formula, symmetry, case, functional, remark, ⁹¹Zr dipolar hyperfine term T (A∥ = a_iso + 2T) [MHz]
monoclinic ZrO2, -, "substitutional lanthanum on the zirconium site adjacent to substitutional fluorine on the oxygen site (LaZr–FO), charge +1, spin 1/2, on the O site with 3 Zr at a mean 2.09 Å, about C1 symmetry, nucleus: Zr with 7 O at 2.03 to 2.32 Å, 3.95 Å from the atom with the most spin", PBEsol on HSE06 geometries, "a lower, rearranged state exists; the isotropic part lacks core polarization", -4.16
HfZrO4, Pc, "substitutional yttrium on the hafnium site adjacent to substitutional tungsten on the hafnium site (YHf–WHf), polar orthorhombic phase, Hf and Zr in alternate (001) planes, charge -1, spin 1, about C1 symmetry, nucleus: Zr with 7 O at 2.05 to 2.24 Å, 3.43 Å from the atom with the most spin", DFT-HSE06, hardly checked against measurements for such a metal; the isotropic part lacks core polarization, -0.41